Calculated properties

S2SnTa (space group #194), neutral interstitial Ta (Ta(i)), 32-atom cell, from the pure elements by PET-OMAD-S (machine-learned potential) -> formation energy E_f 0.89 eV
CNbTi (space group #156), neutral N in an interstitial position (N(i)), 27-atom cell, from the pure elements by GGA-PBEsol -> formation energy E_f -3.93 eV
tetraindium tritelluride (In4Te3) (space group #166), neutral In vacancy (VIn) (next to 6 Te), 28-atom cell, In-rich by GGA-PBEsol (remark: doubtful) -> formation energy E_f 0.33 eV
ordered W0.5Mo0.5Te2 (space group #164), neutral interstitial Mo (Mo(i)), 36-atom cell, from the pure elements by rev-vdW-DF2 -> formation energy E_f 3.03 eV
GaInO3 (space group #161), neutral interstitial O (O(i)), 40-atom cell, from the pure elements by r²SCAN -> formation energy E_f 2.24 eV
As2CoNiSi2 (space group #160), neutral As vacancy (VAs) (next to 3 Co, 1 Ni and 6 Si), 24-atom cell, from the pure elements by PET-MAD-S 1.6 (machine-learned potential) -> formation energy E_f 0.41 eV
B20 cobalt monosilicide, neutral Co-on-Si antisite (CoSi), 32-atom cell, Si-rich by PET-OMat-S (machine-learned potential) -> formation energy E_f 3.01 eV
InGaAsSb (space group P3m1), neutral Ga-on-Sb antisite, 36-atom cell, from the pure elements by PET-OMat-S (machine-learned potential) -> formation energy E_f 1.17 eV
CdMgSSe (space group #25), neutral S-on-Se antisite (SSe) (site 1 of 3), 24-atom cell, from the pure elements by MACE-MPA-0 (machine-learned potential) -> formation energy E_f -0.30 eV
silicon-XII, neutral vacancy (VSi) (site 1 of 2), 32-atom cell, from the pure elements by GGA-PBEsol -> formation energy E_f 2.51 eV
Al2InO6Sc (space group #146), neutral Sc vacancy (VSc), 40-atom cell, from the pure elements by GGA-PBEsol -> formation energy E_f 13.04 eV
ordered Ge0.125Si0.875 (space group #6), neutral Ge vacancy (VGe) (site 2 of 2), 32-atom cell, Ge-rich by RPBE (remark: doubtful: it includes the strain energy of another functional's geometry) -> formation energy E_f 3.02 eV
monoclinic hafnium oxide, neutral interstitial Hf (Hf(i)), 24-atom cell, O-rich by MACE-MPA-0 (machine-learned potential) -> formation energy E_f 16.71 eV
C3TaZr2 (space group #164), neutral Zr-on-Ta antisite (ZrTa), 24-atom cell, from the pure elements by r²SCAN -> formation energy E_f -0.61 eV
Ge2N4Si (space group #11), neutral Si-on-Ge antisite (SiGe) (site 2 of 2), 28-atom cell, from the pure elements by r²SCAN -> formation energy E_f -2.56 eV
alpha-rhodium(III) oxide, neutral O vacancy (VO), 40-atom cell, Rh-rich by r²SCAN (remark: doubtful: it includes the strain energy of another functional's geometry) -> formation energy E_f 1.83 eV
TaNbCN (space group P63mc), neutral C-on-N antisite, under -0.8% of biaxial strain in the (0001) plane, 32-atom cell, from the pure elements by GGA-PBEsol -> formation energy E_f 1.37 eV
HfO8TiZr2 (space group #21), neutral O vacancy (VO) (next to 1 Ti and 2 Zr), 36-atom cell, from the pure elements by r²SCAN -> formation energy E_f 6.21 eV
NaLiTa2O6 (space group R3), neutral Li-on-Na antisite, 40-atom cell, from the pure elements by WC (remark: doubtful: it includes the strain energy of another functional's geometry) -> formation energy E_f -0.11 eV
In3GaSe3S (space group P3m1), neutral Se-on-S antisite, 32-atom cell, from the pure elements by PBE+D3 (remark: doubtful: it includes the strain energy of another functional's geometry) -> formation energy E_f 0.22 eV
MoSi4C5 (space group P3m1), neutral C vacancy (site 3 of 5), 40-atom cell, from the pure elements by GGA-PBEsol -> formation energy E_f 2.92 eV
InN3ScY (space group #156), neutral Y vacancy (VY), 24-atom cell, from the pure elements by SevenNet-0 (machine-learned potential) -> formation energy E_f 5.88 eV
ordered Ga0.75Al0.25Sb (space group #8), neutral Sb vacancy (VSb) (site 1 of 6), 32-atom cell, from the pure elements by PET-MAD-S 1.6 (machine-learned potential) -> formation energy E_f 3.40 eV
CuSe4Zr2 (space group #141), neutral Zr vacancy (VZr), 28-atom cell, from the pure elements by GGA-PBEsol -> formation energy E_f 3.62 eV
Se4TaW, neutral Se vacancy (VSe) (next to 1 Ta and 2 W) in a sheet, 36-atom cell, from the pure elements by GGA-PBE -> formation energy E_f 2.87 eV
beta-potassium carbonate, neutral C vacancy (VC), 36-atom cell, from the pure elements by r²SCAN (remark: doubtful) -> formation energy E_f 7.10 eV
zinc germanium arsenide (ZnGeAs2) (space group #160), neutral Li in an interstitial position (Li(i)), 28-atom cell, from the pure elements by revPBE+D3(BJ) (remark: doubtful: it includes the strain energy of another functional's geometry) -> formation energy E_f -1.02 eV
tungsten disulfide (WS2), neutral W vacancy (VW) in a sheet, 36-atom cell, W-rich by GGA-PBE -> formation energy E_f 6.52 eV
GeSi2 (space group #164), neutral interstitial Ge (Ge(i)), under -1.2% of biaxial strain in the (0001) plane ({111} on the underlying cubic axes), 54-atom cell, Ge-rich by r²SCAN (remark: doubtful: it includes the strain energy of another functional's geometry) -> formation energy E_f 4.62 eV
ordered W0.75Mo0.25N (space group #8), neutral W vacancy (VW) (site 2 of 3), 24-atom cell, from the pure elements by PET-MAD-S 1.6 (machine-learned potential) -> formation energy E_f -2.39 eV
Sc2O2Se (space group I4/mmm), neutral O vacancy, 25-atom cell, from the pure elements by SevenNet-0 (machine-learned potential) -> formation energy E_f 5.76 eV
Mo2Zr (space group #141), neutral Zr vacancy (VZr), under -0.8% of biaxial strain in the (001) plane, 24-atom cell, Mo-rich by DFT-LDA (remark: doubtful: it includes the strain energy of another functional's geometry) -> formation energy E_f 5.24 eV